According to r2SCAN, PbAu2Yb2 (No. 127) has a mean Bader charge (Yb) of 1.44 e, a mean Bader charge (Au) of -1.22 e and a mean Bader charge (Pb) of -0.45 e. At the r2SCAN level, GaSm (No. 63) shows a mean Bader charge (Sm) of 1.36 e and a mean Bader charge (Ga) of -1.36 e. According to r2SCAN, KHgHF6 (No. 2) has a mean Bader charge (K) of 0.93 e, a mean Bader charge (Hg) of 1.92 e, a mean Bader charge (H) of 0.73 e and a mean Bader charge (F) of -0.60 e. According to r2SCAN, Sm4Ge3S12 (No. 161) has a mean Bader charge (Sm) of 2.00 e, a mean Bader charge (Ge) of 1.44 e and a mean Bader charge (S) of -1.03 e. At the r2SCAN level, Sc2CaS4 (No. 227) shows a mean Bader charge (Ca) of 1.53 e, a mean Bader charge (Sc) of 1.91 e and a mean Bader charge (S) of -1.34 e. At the r2SCAN level, Zn3RhCa2Ge4 (No. 115) shows a mean Bader charge (Ca) of 1.41 e, a mean Bader charge (Rh) of -0.75 e, a mean Bader charge (Zn) of 0.01 e and a mean Bader charge (Ge) of -0.52 e. At the r2SCAN level, PdBiSe (No. 156) shows a mean Bader charge (Bi) of 0.72 e, a mean Bader charge (Pd) of -0.21 e and a mean Bader charge (Se) of -0.51 e. At the r2SCAN level, LaVSn (P4/nmm) shows a mean Bader charge (La) of 1.31 e, a mean Bader charge (V) of 0.39 e and a mean Bader charge (Sn) of -1.69 e. According to r2SCAN+rVV10, TlAsTe2 (No. 160) has a mean Bader charge (Tl) of 0.41 e, a mean Bader charge (As) of 0.27 e and a mean Bader charge (Te) of -0.34 e. According to r2SCAN, V2NbKO8 (No. 62) has a mean Bader charge (K) of 0.91 e, a mean Bader charge (Nb) of 2.96 e, a mean Bader charge (V) of 2.28 e and a mean Bader charge (O) of -1.05 e. At the r2SCAN+U level, Mn2TiV3P6O24 (No. 1) shows a mean Bader charge (Mn) of 1.63 e, a mean Bader charge (Ti) of 2.49 e, a mean Bader charge (V) of 2.16 e, a mean Bader charge (P) of 3.90 e and a mean Bader charge (O) of -1.49 e. At the r2SCAN+U level, TiCuLa2O6 (No. 14) shows a mean Bader charge (La) of 2.16 e, a mean Bader charge (Cu) of 1.24 e, a mean Bader charge (Ti) of 2.34 e and a mean Bader charge (O) of -1.32 e. At the r2SCAN+rVV10 level, Tl2K2RbCl5 (No. 71) shows a mean Bader charge (Rb) of 0.85 e, a mean Bader charge (K) of 0.85 e, a mean Bader charge (Tl) of 0.71 e and a mean Bader charge (Cl) of -0.80 e. According to r2SCAN, AgNa6Cl8 (No. 225) has a mean Bader charge (Na) of 0.88 e, a mean Bader charge (Ag) of 0.83 e and a mean Bader charge (Cl) of -0.77 e. According to r2SCAN, Sn2GaCa (No. 123) has a mean Bader charge (Ca) of 1.32 e, a mean Bader charge (Ga) of -0.35 e and a mean Bader charge (Sn) of -0.49 e. At the r2SCAN level, Al3Ta2Hf4C3 (No. 15) shows a mean Bader charge (Hf) of 1.56 e, a mean Bader charge (Ta) of 1.09 e, a mean Bader charge (Al) of -0.68 e and a mean Bader charge (C) of -2.13 e. According to r2SCAN, A15 V3As has a mean Bader charge (V) of 0.50 e and a mean Bader charge (As) of -1.49 e. At the r2SCAN+rVV10 level, CeBr4 (No. 13) shows a mean Bader charge (Ce) of 2.03 e and a mean Bader charge (Br) of -0.51 e. According to r2SCAN, Sr11Ba (No. 123) has a mean Bader charge (Ba) of 0.47 e and a mean Bader charge (Sr) of -0.04 e. According to r2SCAN+rVV10, ZrS2 (No. 166) has a mean Bader charge (Zr) of 2.20 e and a mean Bader charge (S) of -1.10 e. According to r2SCAN+rVV10, La2PSe (No. 59) has a mean Bader charge (La) of 1.63 e, a mean Bader charge (P) of -1.84 e and a mean Bader charge (Se) of -1.42 e. According to r2SCAN, IrNiTiMg (No. 216) has a mean Bader charge (Mg) of 1.60 e, a mean Bader charge (Ti) of 1.50 e, a mean Bader charge (Ni) of -0.78 e and a mean Bader charge (Ir) of -2.31 e. At the r2SCAN+rVV10 level, Bi4SiSe7 (No. 164) shows a mean Bader charge (Bi) of 1.08 e, a mean Bader charge (Si) of 0.78 e and a mean Bader charge (Se) of -0.73 e. According to r2SCAN+rVV10, Pb3SnTe4 (Pm-3m) has a mean Bader charge (Pb) of 0.76 e, a mean Bader charge (Sn) of 0.71 e and a mean Bader charge (Te) of -0.74 e.